KP5 (Pmc2_1, No. 26) was studied in r²SCAN+rVV10 shifted to the HSE06 gap, where its theoretical offset of the absorption onset above the band gap equals 0.08 eV, its absorption threshold for vertical transitions at α = 10 μm⁻¹ equals 2.70 eV, its direct-transition absorption coefficient α(589 nm) equals 2.5 per μm and its η_max of an ideal 0.5 μm thick solar cell (direct transitions only) equals 21.0 %.
AlMnBiO5 (Pbam, No. 55) was studied in r²SCAN+U shifted to the HSE06 gap, where its theoretical offset of the absorption onset above the band gap equals 0.46 eV, its absorption threshold for vertical transitions at α = 10 μm⁻¹ equals 3.64 eV, its direct-transition absorption coefficient α(589 nm) equals 0.00 per μm and its η_max of an ideal 0.5 μm thick solar cell (direct transitions only) equals 9.6 %.